Formula, Case, Method, Remark, Al segregation energy with respect to the middle of the slab (negative values favor segregation) [eV per Al]
vacuum-separated ZrO2 (101) slab containing 6 cation planes and constructed from the tetragonal structure (space group P42/nmc), "3.6 × 3.6 × 5.2 Å indexing cell, p(1×2), bare, 2 Al_Zr with 1 V_O per 91 Å² cell, surface-cation-layer dopants", r2SCAN+rVV10, this method missed its lab check, -0.431
vacuum-separated HfO2 (101) slab containing 6 cation planes and constructed from the tetragonal structure (space group P42/nmc), "indexed on a 3.6 × 3.6 × 5.2 Å cell, with 2 H2O taken up on each face, doped with 1 Al for Hf and 1 interstitial H per 45 Å² cell, dopants in the second cation layer at the face with the lower vacuum level before doping", r2SCAN on r2SCAN+rVV10 geometries, the same calculation in r2SCAN+rVV10 missed its lab check; the doped film is only metastable; the doped film is only metastable with the dopants in the middle, -0.408
"free-standing SnO2(110) thin film (rutile, P42/mnm, 6 cation layers)", "2×1 cell, bare, 2 Al and 1 V_O per 43 Å² cell with Al substituted for Sn, dopants in the outermost cation layer", one-shot HSE06 on r2SCAN+rVV10 orbitals and geometries, the same calculation in r2SCAN+rVV10 missed its lab check, -0.300
"free-standing TiO2(110) thin film (rutile, P42/mnm, 6 cation layers)", "2×1 cell, bare, 2 Al and 1 V_O per 38 Å² cell with Al substituted for Ti, dopants in the outermost cation layer", r2SCAN+rVV10, this method missed its lab check, -0.101
C2/m β-Ga2O3 as a free-standing (100) film of 6 cation layers, "1 Al on Ga sites per 35 Å² surface cell, in the second cation layer, 2×1 supercell, bare, hkl referred to 12.2 × 3.0 × 5.8 Å", one-shot HSE06 on r2SCAN+rVV10 orbitals and geometries, the same calculation in r2SCAN+rVV10 missed its lab check, 0.044